amorphous SiO2 with a surface Si-CH3 density of 4.1 nm⁻², Cl atom (bonded to Si of the surface) of reacted BCl3 (split into CH3BCl2 (with CH3 from the slab, with no bond to the surface) and Cl (on Si)), adsorbate coverage of 0.69 per nm²
functional: r²SCAN+rVV10
remark: one small patch, and a learned potential made the glass; other products may be lower
interatomic distance of the Cl-Si bond (adsorbate to substrate): 2.04 Å
vertical distance above the highest heavy atom of the adsorbate-free surface: -0.6 Å